Simulation summary

Q: What does r2SCAN meta-GGA give for Mn<sub>3</sub>FeNi<sub>2</sub> (P4/mmm, tetragonal)?
A: The enthalpy of formation is -0.16 eV/atom.

Q: What does PET-OMat-S (machine-learned potential) give for Ta<sub>3</sub>Ru (Immm, orthorhombic)?
A: The enthalpy of formation is -0.25 eV/atom.

Task: estimate the DFT-LDA result for TaSiGe (P3<sub>2</sub>12, trigonal).
Answer: enthalpy of formation -0.42 eV/atom

Task: estimate the PET-OMat-S (machine-learned potential) result for BaSr<sub>2</sub>Ca<sub>3</sub>Si<sub>2</sub>Cl<sub>4</sub> (C2, monoclinic).
Answer: enthalpy of formation -1.47 eV/atom

Task: estimate the r²SCAN+D3(BJ) result for SrCa (R-3m).
Answer: enthalpy of formation 0.03 eV/atom

Task: estimate the DFT (PBEsol) result for Cd<sub>2</sub>HgSe<sub>3</sub> (Cc, monoclinic).
Answer: enthalpy of formation -0.44 eV/atom

Task: estimate the HSE06+D3(BJ) result for I<sub>8</sub>Br<sub>3</sub>Cl (P1, triclinic).
Answer: enthalpy of formation -0.45 eV/atom

Task: estimate the OFR2 result for AgGePSe (R3m, rhombohedral).
Answer: enthalpy of formation -0.04 eV/atom

Task: estimate the r2SCAN meta-GGA result for Sc<sub>2</sub>SbSe (R-3m, rhombohedral).
Answer: enthalpy of formation -1.47 eV/atom

Q: What does DFT (PBEsol) give for K<sub>2</sub>Li<sub>4</sub>BiAs (Pmm2, orthorhombic)?
A: The enthalpy of formation is -0.53 eV/atom.

Q: What does PET-OMat-S (machine-learned potential) give for Sc<sub>4</sub>Ti<sub>4</sub>SiGe<sub>3</sub> (I4mm, tetragonal)?
A: The enthalpy of formation is -0.71 eV/atom.

Q: What does PBEsol+SOC give for MgSnSe3 (R-3)?
A: The enthalpy of formation is -0.65 eV/atom.

Q: What does r2SCAN meta-GGA give for Mg<sub>6</sub>CuAg (I4/mmm, tetragonal)?
A: The enthalpy of formation is -0.05 eV/atom.

Q: What does HSE06 hybrid DFT give for HfVTa<sub>4</sub>Nb<sub>4</sub> (P-1, triclinic)?
A: The enthalpy of formation is 0.06 eV/atom.

Q: What does MACE-MPA-0 (machine-learned potential) give for Li<sub>3</sub>POSe<sub>3</sub> (Cm, monoclinic)?
A: The enthalpy of formation is -1.15 eV/atom.

Q: What does DFT (PBEsol) give for PtPdAg4 (Pmmm)?
A: The enthalpy of formation is -0.01 eV/atom.

Task: estimate the r2SCAN meta-GGA result for SrFeN (P4/nmm, tetragonal).
Answer: enthalpy of formation -0.33 eV/atom

Q: What does TPSS give for CdZn4Se5 (R3m) (remark: doubtful: it includes the strain energy of another functional's geometry)?
A: The enthalpy of formation is -0.64 eV/atom.

Q: What does mBEEF give for RhAlBr<sub>6</sub> (C2, monoclinic) (remark: doubtful: it includes the strain energy of another functional's geometry)?
A: The enthalpy of formation is -1.00 eV/atom.

Task: estimate the r2SCAN meta-GGA result for Mg<sub>3</sub>Y<sub>4</sub>Al (P4/mmm, tetragonal).
Answer: enthalpy of formation -0.22 eV/atom

Q: What does HSE06 hybrid DFT give for K<sub>2</sub>S (P4<sub>2</sub>/mnm, tetragonal)?
A: The enthalpy of formation is -1.04 eV/atom.
When K2S (Fm-3m) is measured, the formation enthalpy is -380.7 kJ/mol (298 K).

Task: estimate the rev-vdW-DF2 result for chalcopyrite LiGaSe<sub>2</sub>.
Answer: enthalpy of formation -0.90 eV/atom

Task: estimate the PET-OMat-S (machine-learned potential) result for AuMgBi (R-3m, rhombohedral).
Answer: enthalpy of formation -0.29 eV/atom

Task: estimate the r2SCAN meta-GGA result for KYSeTe (R3m).
Answer: enthalpy of formation -1.86 eV/atom

Task: estimate the optB88-vdW result for SiGe2 (Imm2).
Answer: enthalpy of formation 0.03 eV/atom

Q: What does r2SCAN meta-GGA give for YHfCu (P4/nmm, tetragonal)?
A: The enthalpy of formation is -0.11 eV/atom.

Task: estimate the optB88-vdW result for ScHfCuZn (P4mm).
Answer: enthalpy of formation -0.26 eV/atom

Q: What does DFT (PBEsol) give for ZnGaPO (Pca21)?
A: The enthalpy of formation is -0.86 eV/atom.

Task: estimate the optB88-vdW result for W<sub>2</sub>B (I4/mcm, tetragonal).
Answer: enthalpy of formation -0.23 eV/atom
Experimentally, W2B (I4/mcm) has a formation enthalpy of -65.3 kJ/mol (tetragonal C16 CuAl2-type, 298 K).

Task: estimate the r2SCAN meta-GGA result for Sr<sub>2</sub>BaPbS<sub>4</sub> (P2/m, monoclinic).
Answer: enthalpy of formation -2.01 eV/atom

Task: estimate the MS-B86bl result for ScVB<sub>4</sub> (P6/mmm, hexagonal).
Answer: enthalpy of formation -0.82 eV/atom

Task: estimate the DFT-LDA result for Ba<sub>3</sub>SiO<sub>5</sub> (I4/mcm, tetragonal) (remark: doubtful: it includes the strain energy of another functional's geometry).
Answer: enthalpy of formation -3.24 eV/atom